Simulation summary

With PBEsol ΔSCF on r2SCAN+rVV10 geometries, we obtain for a surface Co atom (bonded to H and 9 Co; level with the adsorbate-free surface's top heavy atom; one of 4 alike) beside the adsorbed product of the step SiH3* → SiH2* + H* (earlier: SiH4 dissociates at its bond to H) on pristine Co(0001) (surface concentration Γ = 1.19 nm⁻²) (remark: its lab check passed, but had no case like this; the product may have lower forms; about the mean of a spin-split line) a core-level Co 2p3/2 binding-energy shift (relative to the substrate's own line) of -0.16 eV.